First-principles data

Compound & Space group & Case & Method & WF [eV] \\
\hline
GeSb$_{2}$Te$_{4}$(10$\bar{1}$1) slab & R$\bar{3}$m & 7.3 Å slab & LDA & 4.80 \\